DFT results

Formula & Space group & Functional & Volume [Å³ per atom] \\
\hline
V$_{2}$NaScO$_{7}$ & C2 & PBEsol & 13.6 \\
MnFe2Ga & Immm & PBEsol & 11.6 \\
Ni$_{2}$PtSi$_{4}$ & R-3m & r²SCAN & 13.6 \\
Cd4ZnSeTe4 & Cm & PBEsol & 31.5 \\